Computed values

At the r2SCAN+SOC level, NbVIr₂Sn₂ in Pm shows a bandgap (r2SCAN, SOC included) of 0.53 eV.
According to r2SCAN+SOC, CdS in R3m has a bandgap (r2SCAN, SOC included) of 1.63 eV. Experimentally, CdS (P63mc) has a band gap of 2.41 eV.
According to r2SCAN+SOC, β-CsSb has a bandgap (r2SCAN, SOC included) of 0.76 eV. Measurements on CsSb (P212121) find a band gap of 0.8 eV.
At the r2SCAN+SOC level, Mg₃N₂ in R3̄c shows a bandgap (r2SCAN, SOC included) of 1.82 eV. Experiment gives Mg3N2 (anti-bixbyite, Ia-3) a band gap of 2.8 eV.
According to r2SCAN+SOC, C₄H₇LiO₂ in P2₁/c has a bandgap (r2SCAN, SOC included) of 5.64 eV.
According to r2SCAN+SOC, CaH4As2O8 in P-1 has a bandgap (r2SCAN, SOC included) of 4.84 eV.
According to r2SCAN+SOC, Cs₂CdSnF₆ in P4/mmm has a bandgap (r2SCAN, SOC included) of 1.25 eV.
At the r2SCAN+SOC level, C₁₂H₉FN₂O in Cc shows a bandgap (r2SCAN, SOC included) of 3.14 eV.